When MgAl2Se4 (Ima2) (C2 order) is calculated with SCAN (remark: doubtful: it includes the strain energy of another functional's geometry), the energy relative to the ordered P-42m structure is 30.93 meV per atom.